Calculated properties

Experimentally, Pd4S (P-421c) has a density of 10.27 g/cm³ (single crystal, 298 K). At the r2SCAN meta-GGA level, tetragonal tetrapalladium sulfide (#114) shows a D_calc of 10.20 g/cc, a decomposition energy (negative if stable) of -2 meV atom⁻¹, an atomisation energy per atom of 4.09 eV/atom and an electronic density of states at the Fermi level N(E_F) of 0.49 per eV per atom.